First-principles data

Ba2La2NiTe2O12 (space group R-3), neutral O vacancy (next to 1 Te), 38-atom cell
functional: r2SCAN meta-GGA
mean outward relaxation of the nearest neighbours around the defect: 0.009 Å
maximum host-atom displacement Δr_max: 0.499 Å

Sr2CoCuP2 (space group #187), neutral missing P atom (next to 3 Cu), 24-atom supercell
functional: r2SCAN meta-GGA
mean outward relaxation of the nearest neighbours around the defect: 0.287 Å
maximum host-atom displacement Δr_max: 0.287 Å

YAuSi (space group #157), neutral missing Si atom (next to 6 Au and 3 Y), 27-atom supercell
functional: r2SCAN meta-GGA
mean outward relaxation of the nearest neighbours around the defect: -0.072 Å
maximum host-atom displacement Δr_max: 0.283 Å

MoIr3O8 (space group #148), neutral missing O atom (next to 3 Ir), 24-atom supercell
functional: r2SCAN meta-GGA
mean outward relaxation of the nearest neighbours around the defect: -0.163 Å
maximum host-atom displacement Δr_max: 0.325 Å